Simulation summary

compound; symmetry; functional; enthalpy of formation [eV per atom]
Li2SiOS2; Cmc21; r2SCAN; -1.73